Simulation summary

| crystal | space group | functional | result |
|---|---|---|---|
| Ba2Zr7O16 | R-3 | r2SCAN | density 5.89 g/cm³; energy above competing phases 34 meV/atom; cohesive energy 7.22 eV/atom |
| rubidium strontium chloride (RbSrCl3) | R-3 | r2SCAN | density 2.56 g/cm³; energy above competing phases 34 meV/atom; cohesive energy 3.87 eV/atom |
| 6H-BaRuO3 | - | r2SCAN | density 7.07 g/cm³; energy above competing phases -27 meV/atom; cohesive energy 5.42 eV/atom; states at Fermi level 0.24 per eV per atom |
| Na2PdH4 | I4/mmm | r2SCAN | density 2.87 g/cm³; energy above competing phases -20 meV/atom; cohesive energy 2.54 eV/atom |